Mo2Ti (Fmmm, No. 69) was studied in GGA-PBEsol, where its density of states within about 0.4 eV of the Fermi level equals 0.969 states/eV per atom.